{"formula": "orthorhombic CrMoO4", "sg": "Cmmm, No. 65", "xc": "r2SCAN+U", "K0 [GPa]": 240}
{"formula": "monoclinic CuSi2O5", "sg": "P2/m, No. 10", "xc": "r2SCAN+U+rVV10", "K0 [GPa]": 59}